First-principles data

r2SCAN+rVV10 gives the (101) surface of tetragonal Ni₂SrGe₂ [I4/mmm, no. 139] (spin-restricted) a surface energy γ of 1.25 J m⁻².
r2SCAN+rVV10 predicts that the (01-11) surface of Th2N2S [P-3m1] has a surface energy γ of 1.09 J m⁻².
DFT (r2SCAN) predicts that the (010) surface of orthorhombic Ga₂NiSr [Cmcm, no. 63] (spin-restricted) has a surface energy γ of 0.82 J m⁻².
DFT (r2SCAN) gives the (331) surface of cubic RuFeTiSi [F4̄3m, no. 216] (spin-restricted) (remark: may be polar) a surface energy γ of 3.09 J m⁻².
DFT-PBE gives the (111) surface of cubic thallium monoselenide [Fm3̄m, no. 225] a surface energy γ of 0.18 J m⁻².
DFT (r2SCAN) predicts that the (100) surface of rock-salt barium oxide has a surface energy γ of 0.39 J m⁻².
r2SCAN+rVV10 predicts that the (331) surface of cubic Pt₂TiSc [Fm3̄m, no. 225] has a surface energy γ of 1.62 J m⁻².
DFT (r2SCAN) predicts that the (111) surface of orthorhombic Pt₂Ge [Pnma, no. 62] has a surface energy γ of 1.24 J m⁻².
r2SCAN+rVV10 gives the (112) surface of Bi2NF3 [P-4m2] a surface energy γ of 0.22 J m⁻².
DFT (r2SCAN) gives the (10-10) surface of hP12-WB2 [P63/mmc] a surface energy γ of 2.97 J m⁻².
r2SCAN+D4 gives the (110) surface of orthorhombic TaCu₃Te₂Se₂ [Cmm2, no. 35] a surface energy γ of 0.53 J m⁻².
r2SCAN+rVV10 gives the (001) surface of tetragonal RhLaSi [P4/nmm, no. 129] a surface energy γ of 0.57 J m⁻².
r2SCAN+rVV10 gives the (0001) surface of β-zirconium nitride iodide a surface energy γ of 0.14 J m⁻².
DFT (r2SCAN) gives the (211) surface of cubic AcAlO₃ [Pm3̄m, no. 221] a surface energy γ of 1.55 J m⁻².
r2SCAN+rVV10 gives the (01-1) surface of BaUO4 [P-1] a surface energy γ of 0.33 J m⁻².
r2SCAN+rVV10 gives the (010) surface of LaBN2 [Cmc21] a surface energy γ of 1.44 J m⁻².